Calculated properties

Task: estimate the B2GP-PLYP-D3(BJ)//ωB97X-D3(BJ) result for gaseous ZnFI (name: fluoroiodozinc) (remark: not checked against measurements).
Answer: adiabatic ionisation energy 10.09 eV and EA_adiab 1.12 eV

Q: What does r²SCAN-D4//ωB97X-D3(BJ) give for gaseous CuH2 (name: copper dihydride) (remark: not checked against measurements; the double hybrid and the other functionals disagree)?
A: The adiabatic ionization energy (rearranged cation) is 7.33 eV, the vertical electron affinity EA_v is 1.49 eV and the EA_adiab is 2.33 eV.

Q: What does r²SCAN-D4//ωB97X-D3(BJ) give for gaseous Si(SiH3)F3 (name: trifluoro(silyl)silane)?
A: The adiabatic ionisation energy is 10.31 eV.

Task: estimate the ωB97M-V//ωB97X-D3(BJ) result for gaseous InCl2(OEt) (name: dichloro(ethoxo)indium) (remark: not checked against measurements; the ion is at best metastable).
Answer: adiabatic ionisation energy 9.33 eV

Q: What does B2GP-PLYP-D3(BJ)//ωB97X-D3(BJ) give for gaseous IrOBr (name: bromooxoiridium) (remark: not checked against measurements; spin-contaminated)?
A: The adiabatic ionisation energy is 9.92 eV.

Q: What does ωB97M-V//ωB97X-D3(BJ) give for gaseous BCl2(NH2) (name: aminodichloroborane) (remark: not checked against measurements)?
A: The adiabatic ionisation energy is 10.58 eV.

Task: estimate the PBE0-D3(BJ)//ωB97X-D3(BJ) result for gaseous TiClI (name: chloroiodotitanium) (remark: not checked against measurements).
Answer: adiabatic ionisation energy 7.92 eV

Task: estimate the ωB97M-V//ωB97X-D3(BJ) result for gaseous WCl3 (name: tungsten trichloride) (remark: not checked against measurements; a ground state's spin is unsure).
Answer: adiabatic ionisation energy 8.31 eV

Q: What does ωB97M-V//ωB97X-D3(BJ) give for gaseous GeCl(thf) (name: chloro(tetrahydrofuran)germanium) (remark: not checked against measurements)?
A: The adiabatic ionisation energy is 5.86 eV.

Q: What does PBE0-D3(BJ)//ωB97X-D3(BJ) give for gaseous OsO4 (name: osmium tetroxide) (remark: not checked against measurements; the double hybrid and the other functionals disagree)?
A: The adiabatic ionisation energy is 12.36 eV.

Q: What does r²SCAN-D4//ωB97X-D3(BJ) give for gaseous CuCl2 (name: copper dichloride) (remark: not checked against measurements)?
A: The adiabatic ionization energy (rearranged cation) is 11.31 eV.

Q: What does CCSD(T)//ωB97X-D3(BJ) give for gaseous SeS2 (name: selenium disulfide) (remark: not checked against measurements)?
A: The adiabatic ionization energy (rearranged cation) is 8.69 eV, the vertical electron affinity EA_v is 2.46 eV and the vertical photodetachment energy of the anion is 2.66 eV.

Q: What does ωB97M-V//ωB97X-D3(BJ) give for gaseous C3F8 (name: octafluoropropane)?
A: The adiabatic ionisation energy is 12.19 eV.

Task: estimate the r²SCAN-D4//ωB97X-D3(BJ) result for gaseous Cu(NMe2)2 (name: bis(dimethylamido)copper) (remark: not checked against measurements; the double hybrid and the other functionals disagree; a ground state's spin is unsure).
Answer: adiabatic ionisation energy 6.52 eV

Task: estimate the B2GP-PLYP-D3(BJ)//ωB97X-D3(BJ) result for gaseous FeCp(NH2) (name: amido(cyclopentadienyl)iron) (remark: not checked against measurements; spin-contaminated; a structure keeps a stray imaginary mode).
Answer: adiabatic ionisation energy 7.60 eV

Task: estimate the r²SCAN-D4//ωB97X-D3(BJ) result for gaseous Ga(CF3) (name: (trifluoromethyl)gallium) (remark: not checked against measurements).
Answer: adiabatic ionisation energy 8.36 eV, vertical electron affinity EA_v 0.69 eV, EA_adiab 0.78 eV and vertical photodetachment energy of the anion 0.83 eV

Q: What does ωB97M-V//ωB97X-D3(BJ) give for gaseous Ge(dmap) (name: (1-dimethylamino-2-propoxo)germanium) (remark: not checked against measurements)?
A: The adiabatic ionisation energy is 5.17 eV.

Q: What does r²SCAN-D4//ωB97X-D3(BJ) give for gaseous LaCl2 (name: lanthanum dichloride) (remark: not checked against measurements)?
A: The adiabatic ionisation energy is 5.93 eV, the vertical electron affinity EA_v is 0.92 eV, the EA_adiab is 1.19 eV and the vertical photodetachment energy of the anion is 1.27 eV.

Task: estimate the ωB97M-V//ωB97X-D3(BJ) result for gaseous GeF3I (name: trifluoroiodogermane) (remark: not checked against measurements).
Answer: adiabatic ionisation energy 10.58 eV and EA_adiab 2.12 eV

Task: estimate the ωB97M-V//ωB97X-D3(BJ) result for gaseous CH3Si(O)(CH3)OCH3 (remark: not checked against measurements).
Answer: adiabatic ionization energy (rearranged cation) 5.98 eV

Q: What does ωB97M-V//ωB97X-D3(BJ) give for gaseous CH3CH2CH2CH2CH2CH2NH (remark: not checked against measurements)?
A: The adiabatic ionization energy (rearranged cation) is 5.07 eV.

Task: estimate the ωB97M-V//ωB97X-D3(BJ) result for gaseous Li (name: lithium atom) (remark: not checked against measurements).
Answer: adiabatic ionisation energy 5.35 eV

Task: estimate the B2GP-PLYP-D3(BJ)//ωB97X-D3(BJ) result for gaseous FeCl2(CO)2 (name: dicarbonyldichloroiron) (remark: not checked against measurements; a ground state's spin is unsure).
Answer: adiabatic ionisation energy 9.01 eV

Q: What does r²SCAN-D4//ωB97X-D3(BJ) give for gaseous Ta(NEtMe)2 (name: bis(ethylmethylamido)tantalum) (remark: not checked against measurements; a ground state's spin is unsure)?
A: The adiabatic ionization energy (rearranged cation) is 5.33 eV, the EA_adiab is 0.03 eV and the vertical photodetachment energy of the anion is 0.16 eV.

Q: What does ωB97M-V//ωB97X-D3(BJ) give for gaseous AgBr (name: silver monobromide) (remark: not checked against measurements; includes a large, rough spin-orbit shift)?
A: The adiabatic ionisation energy is 9.20 eV.

Task: estimate the CCSD(T)//ωB97X-D3(BJ) result for gaseous OsO3F (name: fluorotrioxoosmium) (remark: not checked against measurements).
Answer: adiabatic ionisation energy 9.34 eV, vertical electron affinity EA_v 2.14 eV, EA_adiab 3.30 eV and vertical photodetachment energy of the anion 3.94 eV

Q: What does r²SCAN-D4//ωB97X-D3(BJ) give for gaseous C2F3Br (name: bromotrifluoroethylene)?
A: The adiabatic ionisation energy is 9.16 eV.

Task: estimate the B2GP-PLYP-D3(BJ)//ωB97X-D3(BJ) result for gaseous GaMe2(NC4H8) (name: dimethyl(pyrrolidino)gallium) (remark: not checked against measurements).
Answer: adiabatic ionisation energy 7.18 eV

Task: estimate the B2GP-PLYP-D3(BJ)//ωB97X-D3(BJ) result for gaseous PF2Cl (name: chlorodifluorophosphine) (remark: not checked against measurements).
Answer: adiabatic ionisation energy 10.56 eV, EA_adiab 0.63 eV and vertical photodetachment energy of the anion 3.38 eV

Task: estimate the PBE0-D3(BJ)//ωB97X-D3(BJ) result for gaseous SeH(OiPr) (name: hydrido(isopropoxo)selenium) (remark: not checked against measurements; the ion is at best metastable).
Answer: adiabatic ionisation energy 8.28 eV

Q: What does ωB97M-V//ωB97X-D3(BJ) give for gaseous CF3S (remark: not checked against measurements)?
A: The adiabatic ionization energy (rearranged cation) is 9.29 eV.

Q: What does B2GP-PLYP-D3(BJ)//ωB97X-D3(BJ) give for gaseous Nb(NtBu)H2 (name: (tert-butylimido)dihydridoniobium) (remark: not checked against measurements; a ground state's spin is unsure)?
A: The adiabatic ionization energy (rearranged cation) is 7.19 eV.